First-principles data

| compound | symmetry | system | theory | remark | result |
|---|---|---|---|---|---|
| Al3Co3Ti2 | R3m | (11-20) surface plane, 4.1 Å thick layer | r2SCAN | doubtful | work function φ 3.9 eV |
| alpha-germanium telluride | - | Ge_Te^0, 32-atom supercell at +1% (0001) epitaxial strain | PBEsol | - | average outward breathing displacement of the defect's nearest neighbours -0.209 angstrom; max. displacement of host atoms 0.316 angstrom |
| ordered Sc0.5Al0.25In0.25N | Pmm2 | - | LAK | - | computed VBM–CBM gap 1.9 eV |
| CdPbTe2 | R-3m | Pb_Te^0, relative to the pure elements, supercell of 28 atoms | PBEsol | - | E_form 1.6 eV |
| InSbSeTe2 | R3m | sheet, 1 layer | PBE+D3(BJ) | doubtful | VBM depth below vacuum 4.6 eV |
| ordered Mg0.8Zn0.2O | Immm | (010) surface plane, 8.4 Å thick layer | PBEsol | - | γ_surf 1.0 J m-2 |
| CdHgTe3Zn | Imm2 | - | PBE+D3(BJ) | doubtful: it includes the strain energy of another functional's geometry | formation energy from the elements -0.2 eV per atom |
| ordered Ge0.2Si0.8 | C2/m | (100) surface plane, 5.6 Å film with H-terminated surfaces | HSE06@PBE | - | electron affinity χ 3.0 eV |